Simulation summary

Zr3FeCu in C2/m, (100) surface, 11.8 Å film
functional: HSE03
work function: 2.85 eV

Sn2In5 in C2/m, No. 12
functional: MS-B86bl
remark: doubtful
density of states within about 0.2 eV of the Fermi level: 0.432 states/eV per atom

GaAl5P4As2 in P3m1, Si substituting for Ga, 1 in 4
functional: HSE06 hybrid DFT
calculated widest gap near the Fermi level: 1.874 eV
calculated gap between filled and empty levels: 0.000 eV

TiCaSb2 in R3m, No. 160
functional: r2SCAN meta-GGA
density of states within about 0.4 eV of the Fermi level: 0.451 states/eV per atom

Nb2LiKO6 in R3, No. 146
functional: r2SCAN meta-GGA
remark: doubtful: it includes the strain energy of another functional's geometry
energy of mixing from LiNbO3 and KNbO3 in the R-3 structure: 24.46 meV/atom

La2Ni2GeSi in P-6m2, Co substituting for Ni (next to 3 Ge), 1 in 8
functional: PBEsol+DMFT
largest lasting moment of a d shell in the paramagnet: 0.504 μB
largest instantaneous moment of a d shell: 1.520 μB

InPd5Se in P4/mmm, No. 123, Sn substitutional on In (SnIn), substituted fraction x = 1/4
functional: MACE-MPA-0 (machine-learned potential)
substitution energy: 0.01 eV

B2 CoFe in Pm-3m, In substituting for Co, 1 in 16
functional: r2SCAN meta-GGA
density of states within about 0.4 eV of the Fermi level: 0.469 states/eV per atom
spin polarisation near the Fermi level: -45.99 %
net spin moment of the cell: 75.23 μB
largest spin moment on one atom: 3.105 μB

Cu3FeHf4 in Pmmm, No. 47, Cd substitutional on Cu (CdCu) (next to 4 Cu, 2 Fe and 8 Hf), substituted fraction x = 1/12
functional: HSE06 hybrid DFT
remark: doubtful: the cells may differ in a second way, such as a distortion that only some of them made, so their differences needn't come from the stated change
density of states within about 0.4 eV of the Fermi level: 0.567 states/eV per atom

(010) Cu2BaSi surface in Pmmn, No. 59, 13.1 Å thick layer
functional: HSEsol+SOC
remark: doubtful: it includes the strain energy of another functional's geometry
surface energy: 0.92 J/m2

Ga2RuCa in R-3m, No. 166, Ag substitutional on Ru (AgRu), substituted fraction x = 1/8
functional: r2SCAN+SOC
density of states within about 0.4 eV of the Fermi level: 0.425 states/eV per atom

SnPo in F-43m, No. 216
functional: DFT (PBEsol)
density of states within about 0.2 eV of the Fermi level: 0.367 states/eV per atom
mean Fermi velocity: 4.571 10⁵ m/s

Mn4Co5Ni in P4/mmm
functional: BEEF-vdW
magnetic moment: 1.81 μB/atom

In4Pt3 in R-3m, No. 166, neutral In-on-Pt antisite (InPt) (next to 6 In and 2 Pt), simulation box of 28 atoms
functional: HSE12s
density of states within about 0.4 eV of the Fermi level: 0.352 states/eV per atom

HfPdAu2 in Pmmn, (001) surface, 15.0 Å film
functional: HISS
density of states within about 0.2 eV of the Fermi level: 0.384 states/eV per atom

Sn3Rh4Sb in Pm, No. 6, neutral Sn self-interstitial (Sn_i), 32-atom supercell, elemental reference states
functional: r2SCAN+SOC
remark: doubtful: it includes the strain energy of another functional's geometry
formation energy: 3.02 eV

W2Mo3S9Se in Cm
functional: HSE06+D3(BJ)
electron effective mass: 0.60 m_e

KLi2F3 in I4/mmm, (100) surface, 5.6 Å film
functional: r2SCAN+D3(BJ)
ionization potential: 7.41 eV

CuAsSe in Pnma, (100) surface, 5.8 Å film
functional: r2SCAN+SOC
ionization potential: 4.52 eV

La2TaN3O in Immm, (100) surface, 5.9 Å film
functional: HSE06 hybrid DFT
calculated smallest direct gap: 1.393 eV

Ag2CdAu7 in C2/m, No. 12
functional: DFT (PBEsol)
density of states within about 0.4 eV of the Fermi level: 0.264 states/eV per atom
energy of mixing from Au7Ag3 and Au7Cd3 in the C2/m structure: -6.741 meV/atom

Ti3Mo2Si3 in Amm2
functional: HISS
density of states within about 0.4 eV of the Fermi level: 0.427 states/eV per atom

(001) BiGaSr4 surface in C2/c, No. 15, 12.3 Å thick layer
functional: r2SCAN meta-GGA
ionization potential: 2.57 eV

ZnAgPO4 in I-4, No. 82
functional: HSE06 hybrid DFT
formation energy: -1.80 eV/atom

GaAuZr in Pnma, No. 62, Zn substitutional on Ga (ZnGa), substituted fraction x = 1/8
functional: HSE06 hybrid DFT
remark: doubtful: the cell isn't fully relaxed
substitution energy: 1.28 eV

Pb2GeBr6 in P-31m, No. 162
functional: DFT-LDA
calculated band gap: 1.86 eV

(110) InPtZr surface in F-43m, No. 216, 6.7 Å thick layer
functional: SG4
remark: doubtful: it includes the strain energy of another functional's geometry
surface energy: 1.63 J/m2

AlCoMn2 in F-43m, No. 216, Ga substitutional on Co (GaCo), substituted fraction x = 1/8
functional: PBEsol+DMFT
largest lasting moment of a d shell in the paramagnet: 3.284 μB
largest instantaneous moment of a d shell: 3.507 μB

Ga4Mg6Ba in P-6m2, No. 187, neutral Mg vacancy (VMg) (11-fold site), simulation box of 33 atoms
functional: HSE12s
density of states within about 0.4 eV of the Fermi level: 0.299 states/eV per atom

CoSi in P21/c
functional: r2SCAN meta-GGA
density of states within about 0.4 eV of the Fermi level: 0.207 states/eV per atom

FrMnBr3 in P63/mmc, (10-10) surface, 19.8 Å film
functional: DFT (PBEsol)
remark: not the ground state
ionization potential: 4.36 eV

ZrMgSb, (100)-oriented slab, thickness ≈ 11 Å, indices referred to the ordered cell
functional: DFT (PBEsol)
density of states within about 0.2 eV of the Fermi level: 0.507 states/eV per atom